{"compound": "L10 AuCu", "system": "(101) surface, thickness t = 11.1 Å", "method": "SevenNet-0 (machine-learned potential)", "surface energy [J/m2]": 0.91}
{"compound": "TaRh6Pt5", "space_group": "Cmmm, orthorhombic", "system": "(010) surface, thickness t = 17.4 Å", "method": "mBEEF", "remark": "doubtful: it includes the strain energy of another functional's geometry", "surface energy [J/m2]": 2.06}
{"compound": "Ag4CuIn", "space_group": "Amm2, orthorhombic", "system": "(010) surface, thickness t = 8.8 Å", "method": "PET-MAD-S 1.6 (machine-learned potential)", "surface energy [J/m2]": 0.87}
{"compound": "Sr2ZnNAs", "space_group": "P21/m, monoclinic", "system": "(010) surface, thickness t = 6.0 Å", "method": "r²SCAN", "surface energy [J/m2]": 1.03}
{"compound": "PtPdSi2", "space_group": "Pmc21, orthorhombic", "system": "(010) surface, thickness t = 12.0 Å", "method": "PBEsol", "surface energy [J/m2]": 2.24}
{"compound": "Sr2YSbO6", "space_group": "P21/c, monoclinic", "system": "(010) surface, thickness t = 11.7 Å", "method": "r²SCAN+SOC", "remark": "doubtful: it includes the strain energy of another functional's geometry", "surface energy [J/m2]": 1.39}
{"compound": "VCoSi", "space_group": "R-3m, rhombohedral", "system": "(11-20) surface, thickness t = 7.5 Å", "method": "r²SCAN", "remark": "doubtful", "surface energy [J/m2]": 1.98}
{"compound": "Pd8Au2Te", "space_group": "C2/m, monoclinic", "system": "(100) surface, thickness t = 13.7 Å", "method": "PET-MAD-S 1.6 (machine-learned potential)", "surface energy [J/m2]": 1.56}